Calculated properties

compound	symmetry	case	theory	remark	result
NbHfCN	R3m	uniaxial strain ε = -1% along [0001]	WC	-	density of states within about 0.2 eV of the Fermi level 0.338 states/eV per atom; mean Fermi velocity 6.611 10⁵ m/s
GaTlPAs	R3m	-	PBE	without LO-TO splitting	highest zone-center phonon 320 cm⁻¹
B1 MnO	-	-	PBEsol	not the ground state	magnetic moment 2.26 μB per atom
MoZrN2	P-6m2	at p = 2.5 GPa	WC	-	density of states within about 0.2 eV of the Fermi level 0.520 states/eV per atom; mean Fermi velocity 2.728 10⁵ m/s